Computed values

La2AuSi3 (space group Fmmm) by r²SCAN => bulk modulus 97 GPa
Fe$_{8}$MnHf$_{3}$ (space group P3m1), (10$\bar{1}$1) slab by r²SCAN => surface energy σ 2.56 J m-2
Nb$_{3}$WP$_{6}$O$_{24}$ (space group R3), face: (1 0 4) by r2SCAN+rVV10, with faces that a learned potential relaxed and DFT didn't => energy of formation of a 5 nm nanocrystal based on surface slabs optimised with an ML potential instead of DFT -2.415 eV per atom
PdP$_{4}$F$_{12}$ (space group I$\bar{4}$3m), (321) slab by r2SCAN+rVV10 => surface energy σ 0.11 J m-2
titanium (space group P4$_{1}$32), (310) slab by r²SCAN => surface energy σ 1.91 J m-2 [lab value: Ti (phase not stated): mean surface energy = 1.69 J/m² (solid-vapor, at the melting point)]
Ca$_{3}$NF$_{3}$ (space group Pm$\bar{3}$m), start: r²SCAN by G0W0@r2SCAN => smallest direct quasiparticle gap from G0W0 on top of r2SCAN 4.34 eV, E$_{g}$,dir − E$_{g}$ (G0W0 on r2SCAN) 0.00 eV
BaSr2I6 (space group C2/c) by r2SCAN+rVV10 => cell volume per atom 45.2 Å3/atom
Al$_{4}$In$_{4}$Cu$_{8}$Te$_{15}$S (space group P1) by HSEsol => magnetic moment per atom 0.00 μ_B/atom
MgSb$_{2}$ (space group Immm) by r2SCAN+rVV10 => average formation energy E$_{f}$ for a vacancy set 0.63 eV
SrNa$_{2}$I$_{4}$ (space group Cmmm), (110) slab by r2SCAN+rVV10 (remark: may be polar) => surface energy σ 0.53 J m-2
KGeIO$_{6}$ (space group P312), (0001) slab by r²SCAN => ionization potential (IP) 5.45 eV
Zr$_{2}$MgN (space group R$\bar{3}$m), F in an interstitial position (F$_{i}$) by r²SCAN => binding energy E$_{b}$ of one inserted F atom 4.34 eV, relaxation volume of one F interstitial 8.5 Å³, F-induced change in net cell magnetic moment (one atom added) 0.00 μB
α-gallium sesquioxide by r²SCAN (remark: with most of the surface rearranged) => Wulff shape elongation 1, flatness of the equilibrium crystal shape 1.147, area fraction of the dominant facet family in the Wulff shape 57 %, mean specific surface energy of the Wulff polyhedron 1.43 J m-2, energy of formation for a particle 5 nanometres in size -1.959 eV per atom, degree of sphericity of the equilibrium crystal habit 0.94
GaLa$_{2}$N (space group Cmcm) by r²SCAN => cell volume per atom 22.8 Å3/atom
AgAuI4 (space group C2/c) by HSE => theoretical minimum direct band gap 0.73 eV, theoretical band gap including spin-orbit coupling 0.68 eV
NbSbO$_{4}$ (space group Pbcn) by r²SCAN => crystal density 5.53 g/cc, formation energy with respect to competing phases 206 meV/atom, E$_{coh}$ 5.49 eV per atom [lab value: NbSbO4 (stibiocolumbite, Pna21): density = 5.728 g/cm³ (calculated from X-ray cell)]